Simulation summary

HSE06 run on PbSn₇Ir₄ (P4̄3m, #215) finished: shear modulus (Hill average) = 40.27 GPa, Young's modulus (Hill average) = 109.4 GPa, highest zone-centre vibration of the computed cell = 180.8 cm⁻¹, energy of mixing from IrSn2 and IrPb2 in the Fm-3m structure = 6.633 meV/atom, Poisson's ratio (Hill average) = 0.358, longitudinal speed of sound in a polycrystal = 3.975 km/s
PET-OMat-S (machine-learned potential) run on PbSnMo (Ima2, #46) finished: shear modulus (Hill average) = 58.75 GPa, Young's modulus (Hill average) = 147.0 GPa, highest zone-centre vibration of the computed cell = 199.6 cm⁻¹, energy of mixing from MoSn2 and MoPb2 in the I4/mcm structure = 13.24 meV/atom, Poisson's ratio (Hill average) = 0.251, longitudinal speed of sound in a polycrystal = 4.098 km/s
PET-OMAD-S (machine-learned potential) run on Zn₂Mg₃O₅ (R3̄m, #166) finished: shear modulus (Hill average) = 94.30 GPa, Young's modulus (Hill average) = 239.6 GPa, elastic constant C11 = 326.8 GPa, elastic constant C12 = 106.0 GPa, elastic constant C13 = 92.00 GPa, elastic constant C33 = 333.2 GPa
PBEsol run on MgCs₂I₂Cl₂ (I4/mmm, #139) finished: shear modulus (Hill average) = 7.38 GPa, Young's modulus (Hill average) = 19.26 GPa, elastic constant C11 = 32.05 GPa, elastic constant C12 = 17.35 GPa, elastic constant C13 = 6.35 GPa, elastic constant C33 = 26.88 GPa
PET-OMat-S (machine-learned potential) run on RhCuLaGe₂ (I4̄m2, #119) finished: shear modulus (Hill average) = 40.86 GPa, Young's modulus (Hill average) = 107.7 GPa, elastic constant C11 = 152.8 GPa, elastic constant C12 = 57.96 GPa, elastic constant C13 = 81.80 GPa, elastic constant C33 = 138.7 GPa
SevenNet-l3i5 (machine-learned potential) run on Pd₃W₂MoHf₆ (Cmmm, #65) finished: shear modulus (Hill average) = 27.88 GPa, Young's modulus (Hill average) = 78.87 GPa, highest zone-centre vibration of the computed cell = 150.6 cm⁻¹, energy of mixing from Hf2MoPd and Hf2WPd in the P4/mmm structure = -2.643 meV/atom, Poisson's ratio (Hill average) = 0.414, longitudinal speed of sound in a polycrystal = 3.689 km/s
LDA run on Cs3ClBr2 (P-3m1) finished: shear modulus (Hill average) = 7.78 GPa, Young's modulus (Hill average) = 20.64 GPa, elastic constant C11 = 30.18 GPa, elastic constant C12 = 11.55 GPa, elastic constant C13 = 17.58 GPa
LDA run on CaSF (C2/m) finished: shear modulus (Hill average) = 16.20 GPa, Young's modulus (Hill average) = 45.24 GPa, Poisson's ratio (Hill average) = 0.397
PET-OMat-S (machine-learned potential) run on CdTi₄C₂P (P6̄m2, #187) finished: shear modulus (Hill average) = 70.80 GPa, Young's modulus (Hill average) = 180.1 GPa, elastic constant C11 = 243.1 GPa, elastic constant C12 = 76.60 GPa, elastic constant C13 = 76.34 GPa, elastic constant C33 = 239.3 GPa
MACE-MPA-0 (machine-learned potential) run on Pd3Pt5B4 (Cm) (remark: doubtful: it relaxed to a cell whose proportions differ from the given one's by over 8%) finished: shear modulus (Hill average) = 34.96 GPa, Young's modulus (Hill average) = 99.33 GPa, highest zone-centre vibration of the computed cell = 627.3 cm⁻¹, energy of mixing from Pd2B and Pt2B in the Pnnm structure = -23.11 meV/atom, Poisson's ratio (Hill average) = 0.421, longitudinal speed of sound in a polycrystal = 4.281 km/s
rVV10 run on Te₅Se₃O₁₈ (R3, #146) finished: shear modulus (Hill average) = 23.39 GPa, Young's modulus (Hill average) = 60.52 GPa, highest zone-centre vibration of the computed cell = 727.1 cm⁻¹, energy of mixing from Te4O9 and Se4O9 in the R-3 structure = -25.71 meV/atom, Poisson's ratio (Hill average) = 0.294
PET-OMAD-S (machine-learned potential) run on Ga₂Cu₂CaBa (P3̄m1, #164) finished: shear modulus (Hill average) = 16.92 GPa, Young's modulus (Hill average) = 45.22 GPa, elastic constant C11 = 81.54 GPa, elastic constant C12 = 30.55 GPa, elastic constant C13 = 32.50 GPa, elastic constant C33 = 63.24 GPa
PET-OMat-S (machine-learned potential) run on Zr2CrAu (Fm-3m) finished: shear modulus (Hill average) = 26.99 GPa, Young's modulus (Hill average) = 73.71 GPa, elastic constant C11 = 114.9 GPa, elastic constant C12 = 79.40 GPa, elastic constant C44 = 35.74 GPa, Poisson's ratio (Hill average) = 0.365
PET-OMat-S (machine-learned potential) run on PbNb₂ (I4/mmm, #139) finished: shear modulus (Hill average) = 61.30 GPa, Young's modulus (Hill average) = 158.9 GPa, elastic constant C11 = 199.3 GPa, elastic constant C12 = 122.6 GPa, elastic constant C13 = 84.13 GPa, elastic constant C33 = 193.8 GPa
PET-OMat-S (machine-learned potential) run on VNiCoSi₃ (I2₁2₁2₁, #24) finished: shear modulus (Hill average) = 73.31 GPa, Young's modulus (Hill average) = 190.4 GPa, highest zone-centre vibration of the computed cell = 396.5 cm⁻¹, energy of mixing from Co2VSi3 and Ni2VSi3 in the P-4m2 structure = -24.59 meV/atom, Poisson's ratio (Hill average) = 0.298, longitudinal speed of sound in a polycrystal = 6.951 km/s
PET-MAD-S 1.6 (machine-learned potential) run on Nb4AlC2P (P-6m2) finished: shear modulus (Hill average) = 122.7 GPa, Young's modulus (Hill average) = 302.5 GPa, elastic constant C11 = 325.5 GPa, elastic constant C12 = 108.7 GPa, elastic constant C13 = 128.1 GPa, elastic constant C33 = 317.0 GPa
PBEsol run on Zn₂Pb₃Se₂Te₃ (Cm, #8) finished: shear modulus (Hill average) = 11.64 GPa, Young's modulus (Hill average) = 29.56 GPa, highest zone-centre vibration of the computed cell = 235.8 cm⁻¹, Poisson's ratio (Hill average) = 0.270, longitudinal speed of sound in a polycrystal = 2.311 km/s, transverse speed of sound in a polycrystal = 1.297 km/s
PET-OMAD-S (machine-learned potential) run on Cd₂Si (Fm3̄m, #225) finished: shear modulus (Hill average) = 15.06 GPa, Young's modulus (Hill average) = 41.90 GPa, elastic constant C11 = 83.53 GPa, elastic constant C12 = 54.61 GPa, elastic constant C44 = 15.47 GPa, Poisson's ratio (Hill average) = 0.391
MACE-MPA-0 (machine-learned potential) run on NaGaSiO4 (I-4) finished: shear modulus (Hill average) = 28.02 GPa, Young's modulus (Hill average) = 71.03 GPa, elastic constant C11 = 90.44 GPa, elastic constant C12 = 25.09 GPa, elastic constant C13 = 41.00 GPa, elastic constant C33 = 64.24 GPa
SevenNet-l3i5 (machine-learned potential) run on Cd2AlBiO6 (R3) finished: shear modulus (Hill average) = 62.17 GPa, Young's modulus (Hill average) = 161.8 GPa, elastic constant C11 = 257.0 GPa, elastic constant C12 = 124.4 GPa, elastic constant C13 = 85.39 GPa, elastic constant C33 = 163.4 GPa
rVV10 run on ZnC2N2S2 (C2/m) finished: shear modulus (Hill average) = 10.72 GPa, Young's modulus (Hill average) = 28.05 GPa, highest zone-centre vibration of the computed cell = 2108 cm⁻¹, Poisson's ratio (Hill average) = 0.309
PBEsol run on NaC₂N₂Br (C2/m, #12) finished: shear modulus (Hill average) = 7.63 GPa, Young's modulus (Hill average) = 20.08 GPa, Poisson's ratio (Hill average) = 0.316, longitudinal speed of sound in a polycrystal = 3.476 km/s, transverse speed of sound in a polycrystal = 1.805 km/s
MACE-MPA-0 (machine-learned potential) run on Ag6In (C2/m) finished: shear modulus (Hill average) = 21.87 GPa, Young's modulus (Hill average) = 59.82 GPa, Poisson's ratio (Hill average) = 0.368, longitudinal speed of sound in a polycrystal = 3.279 km/s, transverse speed of sound in a polycrystal = 1.498 km/s, elastic Debye temperature = 189.9 K
PET-OMat-S (machine-learned potential) run on TiNbSi (P6̄2m, #189) finished: shear modulus (Hill average) = 90.56 GPa, Young's modulus (Hill average) = 229.3 GPa, elastic constant C11 = 290.1 GPa, elastic constant C12 = 97.44 GPa, elastic constant C13 = 119.2 GPa, elastic constant C33 = 224.5 GPa
MACE-MPA-0 (machine-learned potential) run on BiMgO₃ (R3̄, #148) finished: shear modulus (Hill average) = 60.85 GPa, Young's modulus (Hill average) = 157.3 GPa, elastic constant C11 = 218.1 GPa, elastic constant C12 = 89.37 GPa, elastic constant C13 = 82.17 GPa, elastic constant C33 = 196.5 GPa
PBEsol run on Ti₂PbCaO₆ (Pmm2, #25) finished: shear modulus (Hill average) = 39.32 GPa, Young's modulus (Hill average) = 99.74 GPa, transverse speed of sound in a polycrystal = 2.614 km/s, elastic Debye temperature = 371.4 K
Stillinger-Weber (force field) run on Cd3ZnTe4 (Pmm2) finished: shear modulus (Hill average) = 20.08 GPa, Young's modulus (Hill average) = 52.44 GPa, Poisson's ratio (Hill average) = 0.306, longitudinal speed of sound in a polycrystal = 3.509 km/s, transverse speed of sound in a polycrystal = 1.855 km/s, elastic Debye temperature = 193.5 K
SevenNet-0 (machine-learned potential) run on NbTiHf₂N (P4/mmm, #123) finished: shear modulus (Hill average) = 44.32 GPa, Young's modulus (Hill average) = 120.4 GPa, elastic constant C11 = 248.0 GPa, elastic constant C12 = 104.0 GPa, elastic constant C13 = 100.8 GPa, elastic constant C33 = 180.5 GPa
MACE-MPA-0 (machine-learned potential) run on ScYSb₂O₈ (I4̄m2, #119) finished: shear modulus (Hill average) = 48.70 GPa, Young's modulus (Hill average) = 129.6 GPa, elastic constant C11 = 206.2 GPa, elastic constant C12 = 61.88 GPa, elastic constant C13 = 90.27 GPa, elastic constant C33 = 275.0 GPa
PBEsol run on Ag2In2TeSe3 (C2) finished: shear modulus (Hill average) = 14.30 GPa, Young's modulus (Hill average) = 39.23 GPa, Poisson's ratio (Hill average) = 0.372, longitudinal speed of sound in a polycrystal = 3.455 km/s, transverse speed of sound in a polycrystal = 1.561 km/s, elastic Debye temperature = 171.3 K
PBEsol run on MgCdHg3Se5 (R3m) finished: shear modulus (Hill average) = 14.34 GPa, Young's modulus (Hill average) = 39.30 GPa, elastic constant C11 = 75.86 GPa, elastic constant C12 = 41.79 GPa, elastic constant C13 = 35.41 GPa, elastic constant C33 = 76.23 GPa
PET-MAD-S 1.6 (machine-learned potential) run on YCu2Si (P63/mmc) finished: shear modulus (Hill average) = 66.24 GPa, Young's modulus (Hill average) = 165.1 GPa, elastic constant C11 = 220.4 GPa, elastic constant C12 = 81.76 GPa, elastic constant C13 = 65.76 GPa, elastic constant C33 = 137.7 GPa